DFT results

| crystal | space group | functional | formation energy [eV per atom] |
|---|---|---|---|
| tetragonal Cs2LiGaI6 (cesium lithium gallium iodide) | P4/mmm, #123 | MACE-MPA-0 (machine-learned potential) | -1.12 |